Compound, Symmetry, System, Method, Remark, Result
AlRhLi2, "F-43m, #216", -, GGA-PBEsol, not checked against measurements, ballistic conductance per area (across the (001) plane) 0.813 ×10¹⁵ S/m²; ballistic conductance per area (across the (110) plane) 0.770 ×10¹⁵ S/m²; ballistic conductance per area (across the (111) plane) 0.775 ×10¹⁵ S/m²; ballistic conductance per area (mean over all planes) 0.790 ×10¹⁵ S/m²
LuNiGa2, Cmcm, "r2SCAN structure, axes a < c < b", r²SCAN, -, ballistic conductance per area (across the (001) plane) 0.358 ×10¹⁵ S/m²; ballistic conductance per area (across the (100) plane) 0.559 ×10¹⁵ S/m²; ballistic conductance per area (across the (010) plane) 0.372 ×10¹⁵ S/m²; ballistic conductance per area (across the (110) plane) 0.540 ×10¹⁵ S/m²; ballistic conductance per area (across the (101) plane) 0.523 ×10¹⁵ S/m²; ballistic conductance per area (across the (011) plane) 0.405 ×10¹⁵ S/m²
MoNi3, Pmmn, "r2SCAN structure, axes a < c < b", r²SCAN, -, ballistic conductance per area (across the (001) plane) 0.393 ×10¹⁵ S/m²; ballistic conductance per area (across the (100) plane) 0.472 ×10¹⁵ S/m²; ballistic conductance per area (across the (010) plane) 1.19 ×10¹⁵ S/m²; ballistic conductance per area (across the (110) plane) 0.824 ×10¹⁵ S/m²; ballistic conductance per area (across the (101) plane) 0.460 ×10¹⁵ S/m²; ballistic conductance per area (across the (011) plane) 0.825 ×10¹⁵ S/m²
IrNbSi, "Pnma, #62", "r²SCAN geometry, b < a < c setting", LAK, -, ballistic conductance per area (across the (111) plane) 0.166 ×10¹⁵ S/m²
Nb3B3C, Cmcm, "r2SCAN structure, axes c < a < b", r²SCAN, -, ballistic conductance per area (across the (111) plane) 0.510 ×10¹⁵ S/m²
Lu2Au, Pnma, "r2SCAN structure, axes b < a < c", HSE06, -, ballistic conductance per area (across the (001) plane) 0.178 ×10¹⁵ S/m²; ballistic conductance per area (across the (100) plane) 0.155 ×10¹⁵ S/m²; ballistic conductance per area (across the (010) plane) 0.251 ×10¹⁵ S/m²; ballistic conductance per area (across the (110) plane) 0.229 ×10¹⁵ S/m²; ballistic conductance per area (across the (101) plane) 0.171 ×10¹⁵ S/m²; ballistic conductance per area (across the (011) plane) 0.240 ×10¹⁵ S/m²
CsCl-type CdY, -, at the r2SCAN equilibrium geometry, r²SCAN, -, ballistic conductance per area (across the (001) plane) 0.537 ×10¹⁵ S/m²; ballistic conductance per area (across the (110) plane) 0.601 ×10¹⁵ S/m²; ballistic conductance per area (across the (111) plane) 0.607 ×10¹⁵ S/m²
Y3Os8B6, Fmmm, "r2SCAN structure, axes a < b < c", r²SCAN+SOC, -, ballistic conductance per area (across the (111) plane) 0.363 ×10¹⁵ S/m²
CaPtSb, Pnma, "r2SCAN structure, axes b < a < c", r²SCAN, -, ballistic conductance per area (across the (111) plane) 0.439 ×10¹⁵ S/m²
Pt5Ca, "P6/mmm, #191", at the r2SCAN equilibrium geometry, LAK, -, ballistic conductance per area (across the (0001) plane) 0.719 ×10¹⁵ S/m²; ballistic conductance per area (across the (10-10) plane) 0.507 ×10¹⁵ S/m²; ballistic conductance per area (across the (11-20) plane) 0.519 ×10¹⁵ S/m²; ballistic conductance per area (across the (10-11) plane) 0.701 ×10¹⁵ S/m²
Ta, Im-3m, -, r²SCAN (VASP), not checked against measurements, ballistic conductance per area (across the (001) plane) 1.77 ×10¹⁵ S/m²; ballistic conductance per area (across the (110) plane) 1.71 ×10¹⁵ S/m²; ballistic conductance per area (across the (111) plane) 1.71 ×10¹⁵ S/m²; ballistic conductance per area (mean over all planes) 1.73 ×10¹⁵ S/m²
MoP2, "Cmc21, #36", "r2SCAN cell and atomic positions, with b > c > a", r²SCAN+SOC, -, ballistic conductance per area (across the (111) plane) 0.166 ×10¹⁵ S/m²